Crystal, System, Functional, Remark, Result
the gas-phase protolysis AlH(CH3)2 + (CH3)2NNH2 → AlH(CH3N(CH3)NH)(CH3) + CH4, -, PW6B95-D3(BJ)//ωB97X-D3(BJ), -, reaction enthalpy ΔHr (298 K) -115.2 kJ mol⁻¹
GaEt3 adsorbed on amorphous HfO2 with 6.7 F per nm², "coverage 0.84 per nm², intact", HSE06-D3//r2SCAN+rVV10, "not checked against measurements; one small patch, and a learned potential made the glass; the surface is metastable, as it has a lower form", adsorption energy (negative if bound) -1.61 eV